compound	symmetry	theory	result
Sr2YZrO6	P2_1/c	DFT (r2SCAN)	nearest neighbours (Zr–O) 2.10 Å; nearest neighbours (Y–O) 2.24 Å; nearest neighbours (Sr–O) 2.51 Å
K3PbNp3S8	R-3m	r²SCAN+rVV10	nearest neighbours (Np–S) 2.72 Å; nearest neighbours (Pb–S) 2.92 Å; nearest neighbours (K–S) 3.17 Å